With r2SCAN+U, we obtain for monoclinic Ba5V5O14 in C2 an electron density of states mass of 4.9 m_e, an effective density of conduction states at 300 K of 2.7e+20 per cm³, a distance to the next conduction band of its spin of 0.19 eV, a distance to the conduction bottom of the other spin of 0.42 eV, a hole mass of 2.9 m_e and a hole density of states mass of 2.1 m_e. With r²SCAN, we obtain for Ba2La2Cu2Ti2O11 in P4/mmm an electron density of states mass of 2.0 m_e, an effective density of conduction states at 300 K of 7.3e+19 per cm³, a distance to the next conduction band of its spin of 0.00 eV, a hole mass of 0.60 m_e, a hole density of states mass of 2.7 m_e and an effective density of valence states at 300 K of 1.1e+20 per cm³. Calculations on monoclinic Sr3ScSb3 in P2_1/c with r2SCAN+rVV10 yield an electron density of states mass of 6.1 m_e, an effective density of conduction states at 300 K of 3.8e+20 per cm³, a distance to the next conduction band of 0.00 eV, a hole mass of 1.3 m_e, a hole density of states mass of 2.2 m_e and an effective density of valence states at 300 K of 8.2e+19 per cm³. Calculations on ErAgS2 in I41md with r²SCAN yield an electron density of states mass of 0.29 m_e, an effective density of conduction states at 300 K of 3.9e+18 per cm³, a distance to the next conduction band of 0.29 eV, a hole mass of 0.60 m_e, a hole density of states mass of 2.0 m_e and an effective density of valence states at 300 K of 6.9e+19 per cm³. Calculations on rhombohedral CuHPO4 in R-3 with r²SCAN yield an electron density of states mass of 8.9 m_e, an effective density of conduction states at 300 K of 6.6e+20 per cm³, a distance to the next conduction band of its spin of 0.00 eV, a hole mass of 14 m_e, a hole density of states mass of 16 m_e and an effective density of valence states at 300 K of 1.6e+21 per cm³. Calculations on C12H12Cl3N2Sb in P-1 with r2SCAN+rVV10 yield an electron density of states mass of 2.3 m_e, an effective density of conduction states at 300 K of 8.6e+19 per cm³, a distance to the next conduction band of 0.04 eV, a hole mass of 4.8 m_e, a hole density of states mass of 4.2 m_e and an effective density of valence states at 300 K of 2.1e+20 per cm³. Calculations on rhombohedral K3U4O12 in R-3m with r2SCAN+U yield an electron density of states mass of 25 m_e, an effective density of conduction states at 300 K of 3.2e+21 per cm³, a distance to the next conduction band of its spin of 0.04 eV, a hole density of states mass of 48 m_e, an effective density of valence states at 300 K of 8.4e+21 per cm³ and a distance to the next valence band of its spin of 0.00 eV. With r²SCAN, we obtain for monoclinic Li2Cr2TiS6 in C2/m an electron density of states mass of 5.3 m_e, an effective density of conduction states at 300 K of 3.1e+20 per cm³, a distance to the next conduction band of its spin of 0.00 eV, a hole mass of 1.0 m_e, a hole density of states mass of 2.2 m_e and an effective density of valence states at 300 K of 8.2e+19 per cm³.